1. low-density a-InGaZnO<sub>4</sub> model with ρ = 5.24 g·cm⁻³, O atom (bonded to 1 In and 2 Ga; 3.72 Å from the defect) at interstitial H (charge -1; as a hydroxyl; nearest metals Zn at 2.5 Å, In at 2.5 Å, In at 2.6 Å, Zn at 2.6 Å and In at 3.6 Å): r²SCAN (remark: not checked against measurements; a learned potential made the glass; metals trap two of the electrons, and in HSE06 such forms are almost never as stable as charge +1; includes a lasting rearrangement of the glass; without the cell's charged background, about 0.2 eV higher per unit of positive charge; with the core hole its sign may differ) initial-state ΔBE(O 1s) vs. the O mean in the defect-free film -0.49 eV, defect-induced initial-state shift in the O 1s binding energy of the same atom 0.11 eV